DFT results

We ran r2SCAN with HSE06's shift on amorphous Al82Ta18 oxide (remark: a learned potential made the glass) and found that its calculated band gap energy by the Tauc method is 5.282 eV and its refractive index at 633 nm is 1.784.